Computed values

Formula	Space group	Case	Theory	Remark	Result
4H-SiC	P63mc	complex of a phosphorus substitutional on carbon and a carbon monovacancy, 4H polytype, charge +2, spin 1/2, on the quasi-cubic site of C and the quasi-cubic site of C, about C1 symmetry, nucleus: C with 4 Si at 1.87 to 1.89 Å, 4.96 Å from the atom with the most spin, mean of 2 alike	HSE	-	isotropic ¹³C hyperfine coupling a 19.2 MHz; axial ¹³C hyperfine coupling b (A∥ = a + 2b) 3.04 MHz; net spin on the atom (in its Voronoi cell) 0.030 electrons; net s spin on the atom (in its PAW sphere) 0.003 electrons; net p spin on the atom (in its PAW sphere) 0.015 electrons
diamond (C)	-	complex of a monovacancy and a monovacancy, charge 0, spin 1, about C2 symmetry, nucleus: C with 4 C at 1.53 to 1.55 Å, 2.43 Å from the atom with the most spin, mean of 6 alike	PBEsol on HSE06 geometries	the ground state is unsure; may be spin-contaminated	isotropic ¹³C hyperfine coupling a 8.71 MHz; axial ¹³C hyperfine coupling b (A∥ = a + 2b) 1.19 MHz; net spin on the atom (in its Voronoi cell) 0.018 electrons